HSE06 hybrid DFT predicts that B on Al's site next to Sc on Al's site in wurtzite AlN (P63mc) (charge -1, spin 1/2, about C1 symmetry) has a net spin on all the Al atoms of 0.35 electrons, a net spin on all the B atoms of 0.03 electrons, a net spin on all the N atoms of 0.28 electrons and a net spin on all the Sc atoms of 0.34 electrons.

PBEsol on HSE06 geometries predicts that the Cl-Y pair (ClO–YAl) in alpha-aluminum oxide (q = +2, S = 1/2, approximately C1 symmetry) has a net spin on all the Al atoms of -0.01 electrons, a net spin on all the Cl atoms of 0.01 electrons, a net spin on all the O atoms of 0.99 electrons and a net spin on all the Y atoms of 0.01 electrons.